fluorine-modified germanium (100) (starting surface: clean, p(2×2) asymmetric dimers, amount added: 15.6 atoms/nm²), recoil ejection of GeF3 from the surface, entire GeF$_{3}$ fragment knocked perpendicularly away from the surface, initially held by 1 Ge–Ge bond with its Ge atom 1.12 Å lower than the highest atom, lateral cell area 1.28 nm², 0 K
functional: r2SCAN+rVV10 on r2SCAN geometries
remark: the same calculation in r2SCAN missed its lab check on differences between elements' cohesive energies
energy cost of removing a neutral GeF$_{3}$ group with both fragment and surface held rigid: 3.18 eV

reconstructed a-Al$_{2}$O$_{3}$ surface with F, recoil ejection of O from the surface, O bonded to 2 Al atoms of the slab and 2.28 Å lower than the highest atom, initial velocity along the outward normal, 1.11 nm² supercell, T = 0 K
functional: RPBE on r2SCAN geometries
remark: not checked against measurements; a learned potential made the glass
neutral O removal energy at frozen geometry: 8.52 eV

H/Si(100)-(2×1) (1 H per dimer atom, then H → I at 5.1 nm⁻²), recoil ejection of SiI from the surface, surface-normal impulse toward the vacuum on all of SiI, linked to the slab by 3 Si–Si bonds, its Si located 2.35 Å below the uppermost atom, 1.18 nm² cell at 0 K
functional: RPBE on r2SCAN geometries
remark: the same calculation in r2SCAN missed its lab check on differences between elements' cohesive energies
energy cost of removing a neutral SiI group with both fragment and surface held rigid: 5.14 eV

amorphous HfO2 with 6.7 OH per nm², recoil ejection of Hf from the surface, kick along the outward normal to the Hf atom, which has 7 Hf-O bonds to the surface and lies 4.27 Å below the highest atom, 1.19 nm² cell at 0 K
functional: r2SCAN meta-GGA
remark: not checked against measurements; a learned potential made the glass
neutral Hf removal energy at frozen geometry: 24.61 eV